Task: estimate the DFT-PBEsol result for monoclinic Ba4Ru2SO7 (C2/m, monoclinic) (remark: without LO-TO splitting).
Answer: highest phonon wavenumber at q = 0 (without LO–TO splitting) 646 cm^-1

Q: What does MACE-MPA-0+D3(BJ) (machine-learned potential) give for H4Hg2As2BrCl (Pmm2) (remark: without LO-TO splitting)?
A: The highest phonon wavenumber at q = 0 (without LO–TO splitting) is 2122 cm^-1.

Task: estimate the SevenNet-l3i5 (machine-learned potential) result for orthorhombic Mo3Co3Ag2 (Pmm2, orthorhombic) (remark: without LO-TO splitting).
Answer: highest phonon wavenumber at q = 0 (without LO–TO splitting) 287 cm^-1

Task: estimate the DFT-PBEsol result for YCrPd6 (P4/mmm) (remark: not the ground state; without LO-TO splitting).
Answer: highest phonon wavenumber at q = 0 (without LO–TO splitting) 212 cm^-1

Q: What does MACE-MPA-0 (machine-learned potential) give for monoclinic Mn2Co2Al7 (C2/m, monoclinic) (remark: without LO-TO splitting)?
A: The highest phonon wavenumber at q = 0 (without LO–TO splitting) is 390 cm^-1.

Q: What does rVV10 give for C10H8Cl2F2N2Pt (P-1) (at 0.5 GPa) (remark: without LO-TO splitting)?
A: The highest phonon wavenumber at q = 0 (without LO–TO splitting) is 3162 cm^-1.

Task: estimate the DFT-PBEsol result for trigonal NaBa3Ta2O9 (P-3m1, trigonal) (remark: without LO-TO splitting).
Answer: highest phonon wavenumber at q = 0 (without LO–TO splitting) 807 cm^-1

Task: estimate the DFT-HSE06 result for In2BiS (P4/mmm) (remark: without LO-TO splitting).
Answer: highest phonon wavenumber at q = 0 (without LO–TO splitting) 156 cm^-1